Cs2YbCl4 (space group I4/mmm), at 1.5 GPa / mBJ (remark: 4f levels left out) / calculated VBM–CBM gap: 7.4 eV
Ni₂Pt₂Mo (space group C2/m, monoclinic) / GGA-PBEsol / B0: 275 GPa